compound	space group	system	theory	result
TiZr2Zn	R-3m	-	PBE	density of states within about 0.4 eV of the Fermi level 1.113 states/eV per atom; largest spin moment on one atom 1.114 μB
Ti4FeS8	C2/m	at 2.5 GPa	LAK	density of states within about 0.4 eV of the Fermi level 0.445 states/eV per atom
magnesium copper cobalt oxide (MgCu2CoO4)	Pm, monoclinic	-	optB88-vdW	density of states within about 0.4 eV of the Fermi level 0.768 states/eV per atom; largest spin moment on one atom 2.348 μB
hafnium titanium silicide (HfTi7Si8)	Pmmm, orthorhombic	+1.6% axial strain in the [010] direction	PBEsol	density of states within about 0.4 eV of the Fermi level 0.575 states/eV per atom; energy relative to the unstrained cell 1.708 meV/atom; uniaxial stress, positive in tension 2.701 GPa
magnesium nickel phosphide (MgNi2P)	Pnma, orthorhombic	+0.5% axial strain in the [001] direction	PBEsol	density of states within about 0.4 eV of the Fermi level 0.384 states/eV per atom; energy relative to the unstrained cell 0.145 meV/atom; uniaxial stress, positive in tension 0.650 GPa
tantalum niobium tungsten oxide (TaNb2WO8)	P-1, triclinic	-	PBEsol	density of states within about 0.4 eV of the Fermi level 0.446 states/eV per atom
copper oxide (CuO)	-	two-dimensional crystal	PBE	density of states within about 0.4 eV of the Fermi level 0.477 states/eV per atom
W3SnS5Se3	P3m1, trigonal	under uniaxial strain of -4.5% in the [11-20] direction, other dimensions fixed	LDA	density of states within about 0.4 eV of the Fermi level 0.170 states/eV per atom
intermetallic MoCoAl10	R-3, rhombohedral	-1.5% axial strain in the [1-100] direction	LDA	density of states within about 0.4 eV of the Fermi level 0.455 states/eV per atom; energy relative to the unstrained cell 1.037 meV/atom; uniaxial stress, positive in tension -1.692 GPa
scandium yttrium nitride (Sc5Y2N7)	C2/m, monoclinic	constrained to the Sc5In2N7 lattice	PBEsol	density of states within about 0.4 eV of the Fermi level 0.044 states/eV per atom
intermetallic Lu2Zn17	R-3m, rhombohedral	+2.4% biaxial strain parallel to (0001)	PBE+D3(BJ)	density of states within about 0.4 eV of the Fermi level 0.235 states/eV per atom
titanium molybdenum cobalt silicide (TiMoCo2Si2)	P21/m, monoclinic	-	PBEsol	density of states within about 0.4 eV of the Fermi level 0.705 states/eV per atom